Calculated properties

LiNd₃CuHfS₄O₂₈Te₄ (space group P1) by r2SCAN+U (remark: 4f levels left out) -> computed band-gap energy 2.40 eV
AlSi₃N (space group Cc) by DFT-HSE06 -> computed minimum direct band gap 1.60 eV